First-principles data

According to DFT (LDA), Sb substituting for Se (site 3 of 4) in Li2ZnGeSe4 (space group Pc) (1 in 16) has a M_tot per cell of 1 μB and a maximum atom-resolved spin moment of 0.265 μB.

According to DFT-HSE06, HfFe₄Ge₆ (space group I-42m) has an effective mass of electrons of 0.93 m0.

According to DFT-r2SCAN, ScHf₃N₄ (space group Pm-3m) has a V/N of 11.4 Å^3/atom.

According to HSE03, S_O in Ba₂YSnO₆ (space group Fm-3m) (1 in every 18 substituted) has an electronic density of states near the Fermi level (within about 0.4 eV) of 0.107 states/eV per atom.

At the DFT-r2SCAN level, the (100) surface of SrAuCuSi2 (space group I-4m2) (4.2 Å film) shows a work function Φ of 3.47 eV.

According to DFT-r2SCAN, Zr_Pt in Cr3Si-type Nb₃Pt (1 in every 8 substituted) has a ΔE_sub of 2.01 eV.

According to PET-MAD-S 1.6 (machine-learned potential), P_Se in Sc₂SeS (space group P6₃/mmc) (1 in every 8 substituted) has a ΔE_sub of 0.49 eV.

According to HSEsol, the (100) surface of Ba2HgSb2 (space group Cmc21) (4.9 Å film) has a computed electronic band gap of 1.60 eV.